{"compound": "LiCa2Ge3", "space_group": "Fmmm", "system": "(111) surface", "method": "DFT-r2SCAN", "remark": "on (111), N next to Ca and Li, H to Ca, Ge and Li", "final-state energy for NH3 dissociation onto adjacent sites (r2SCAN) [eV]": -1.21}
{"compound": "UZr2C3", "space_group": "Immm", "system": "(103) surface", "method": "DFT-r2SCAN", "remark": "on (103), N next to U, H to C", "final-state energy for NH3 dissociation onto adjacent sites (r2SCAN) [eV]": -0.79}
{"compound": "CaGa2AlAs3", "space_group": "R3m", "system": "(11-20)-oriented surface", "method": "DFT-r2SCAN", "remark": "on (11−20), N next to Al and Ca, H to As", "final-state energy for NH3 dissociation onto adjacent sites (r2SCAN) [eV]": -1.39}
{"compound": "Nd2TbTaN4", "space_group": "C2/c", "system": "(20-1)-oriented surface", "method": "DFT-r2SCAN", "remark": "on (20−1), N next to Nd, H to N", "final-state energy for NH3 dissociation onto adjacent sites (r2SCAN) [eV]": -1.11}
{"compound": "Fe3Al3Si2", "space_group": "P-1", "system": "(10-1) surface", "method": "DFT-r2SCAN", "remark": "on (10−1), N next to Al, H to Fe", "final-state energy for NH3 dissociation onto adjacent sites (r2SCAN) [eV]": -1.39}
{"compound": "ThAu2AlSi", "space_group": "P4/nmm", "system": "(103)-oriented surface", "method": "DFT-r2SCAN", "remark": "on (103), nearest to Al", "final-state energy for NH3 dissociation onto adjacent sites (r2SCAN) [eV]": -2.25}
{"compound": "MgMnSc4Se8", "space_group": "F-43m", "system": "(110) surface", "method": "DFT-r2SCAN", "remark": "on (110), N next to Sc, H to Se", "final-state energy for NH3 dissociation onto adjacent sites (r2SCAN) [eV]": -0.56}
{"compound": "LiCa2Si3", "space_group": "Fmmm", "system": "(111)-oriented surface", "method": "DFT-r2SCAN", "remark": "on (111), N next to Ca and Li, H to Ca, Li and Si", "final-state energy for NH3 dissociation onto adjacent sites (r2SCAN) [eV]": -1.42}
{"compound": "Pr2TbTaN4", "space_group": "C2/c", "system": "(20-1)-oriented surface", "method": "DFT-r2SCAN", "remark": "on (20−1), N next to Pr, H to N", "final-state energy for NH3 dissociation onto adjacent sites (r2SCAN) [eV]": -1.22}
{"compound": "HfTiCN", "space_group": "R-3m", "system": "(01-18)-oriented surface", "method": "DFT-r2SCAN", "remark": "on (01−18), N next to Hf, H to C", "final-state energy for NH3 dissociation onto adjacent sites (r2SCAN) [eV]": -0.71}
{"compound": "UHf3C4", "space_group": "Cmmm", "system": "(010)-oriented surface", "method": "DFT-r2SCAN", "remark": "on the HfC side of (010), N next to Hf, H to C", "final-state energy for NH3 dissociation onto adjacent sites (r2SCAN) [eV]": -0.93}
{"compound": "Sc2CO", "space_group": "P-6m2", "system": "(10-10)-oriented surface", "method": "DFT-r2SCAN", "remark": "on the ScC side of (10−10), N next to Sc, H to C", "final-state energy for NH3 dissociation onto adjacent sites (r2SCAN) [eV]": -2.82}